1. LiPtSc₆I₁₂ (31̄2̄1) (R3̄): r2SCAN+rVV10 (remark: may be polar) γ_surf 0.27 J/m2
2. K₃Na₃LiAl₃Ge₂O₁₂ (1 1̄ 0) (P1): DFT (r2SCAN) (remark: perhaps lowered by a distortion) γ_surf 0.94 J/m2
3. CsZr2N3 (I4/mmm), (103) surface: DFT (r2SCAN) γ_surf 0.85 J/m2
4. Pd6SiAs (Pmc21), (111) surface: DFT (r2SCAN) γ_surf 1.35 J/m2
5. Rb₂WO₄ (0 0 1) (C2/m): DFT (r2SCAN) γ_surf 0.21 J/m2
6. Sc₂Fe₃Co (1 1 0) (P4₃32): DFT (r2SCAN) γ_surf 2.26 J/m2
7. Zn2PtO4 (P4122), (100) surface: DFT (r2SCAN) γ_surf 1.55 J/m2
8. OsSbAs (1 0 0) (Pmn2₁): r2SCAN+rVV10 γ_surf 1.80 J/m2
9. Ta₂Os (1 1 2) (I4/mmm): DFT (r2SCAN) γ_surf 2.95 J/m2
10. Li4CoNi2CuSn4 (P21/m), (100) surface: DFT (r2SCAN) γ_surf 0.91 J/m2
11. Ti₃N₄ (0 2 1) (Cmmm): DFT (r2SCAN) γ_surf 1.10 J/m2
12. CaCo₂Pt₂ (1 0 1) (I4/mmm): DFT (r2SCAN) γ_surf 1.09 J/m2
13. MnCo₄Al₅ (112̄0) (R3̄m): DFT (r2SCAN) γ_surf 2.06 J/m2
14. ZrIrPt2 (P4/mmm), (212) surface: DFT (PBEsol) γ_surf 2.64 J/m2
15. SrNb₂Se₄ (0 1 0) (Pmmn): DFT (r2SCAN) γ_surf 0.75 J/m2
16. TaNi₅Be₂ (1 1 2) (P4/nmm), NM calculation: DFT (r2SCAN) γ_surf 2.75 J/m2
17. Zr₃Al (202̄1) (P6₃/mmc): DFT (r2SCAN) γ_surf 1.77 J/m2
18. Pd₇PtIn₂Al₂ (0 1 2) (Pm): r2SCAN+rVV10 γ_surf 1.76 J/m2
19. ZnMoN₂ (0001) (P6₃/mmc): DFT (r2SCAN) γ_surf 1.70 J/m2
20. Hf2GeB2 (P63/mmc), (10-10) surface: DFT (r2SCAN) γ_surf 2.36 J/m2
21. PbO (0 0 1) (I4₁/a): DFT (r2SCAN) (remark: perhaps lowered by a distortion) γ_surf 0.24 J/m2
22. Na₃MnO₄ (0 1 0) (Pmn2₁): DFT (r2SCAN) γ_surf 0.43 J/m2
23. YAg₄Sn₃Te₈ (101̄1) (R3̄m): DFT (r2SCAN) (remark: perhaps lowered by a distortion) γ_surf 0.31 J/m2
24. cubic SrTiO₃ (1 0 0): DFT (r2SCAN) γ_surf 1.35 J/m2
25. Zn2GeSiAs4 (I-4), (101) surface: DFT (r2SCAN) γ_surf 0.80 J/m2
26. Ba₃AuI₅ (112̄0) (P6̄m2): r2SCAN+rVV10 γ_surf 0.38 J/m2
27. Rb₂Ta₂WTeO₁₂ (1 2 1̄) (C2/m): DFT (r2SCAN) (remark: perhaps lowered by a distortion) γ_surf 1.03 J/m2
28. Ti5Si (R32), (0001) surface: DFT (r2SCAN) γ_surf 2.19 J/m2
29. TbLu₃Fe₄Si₈ (1 0 5) (Pmm2): DFT (r2SCAN) γ_surf 1.26 J/m2
30. Na2Cr2O7 (P-1), (101) surface, no spin: DFT (r2SCAN) γ_surf 0.19 J/m2
31. Sc₂VO₅ (1 0 0) (Cmc2₁): r2SCAN+rVV10 γ_surf 1.00 J/m2
32. Ba₃GeO₅ (1 0 0) (P4/ncc): DFT (r2SCAN) γ_surf 0.73 J/m2